DFT results

A-site-ordered perovskite PrCu3Ru4O12
functional: hybrid DFT (HSE06)
remark: 4f moments left out
maximum absolute site-projected moment within Ru spheres: 1.08 Bohr magnetons
maximum absolute site-projected moment within Cu spheres: 0.68 Bohr magnetons

Bi2Fe2Ga2O9 (space group Pbam)
functional: hybrid DFT (HSE06)
maximum absolute site-projected moment within Fe spheres: 4.02 Bohr magnetons
maximum absolute site-projected moment within O spheres: 0.22 Bohr magnetons

scheelite-type RbOsO4
functional: hybrid DFT (HSE06)
maximum absolute site-projected moment within Os spheres: 0.32 Bohr magnetons

Ba3CoMn2O9 (space group C2/m)
functional: hybrid DFT (HSE06)
maximum absolute site-projected moment within Mn spheres: 2.59 Bohr magnetons
maximum absolute site-projected moment within Co spheres: 0.95 Bohr magnetons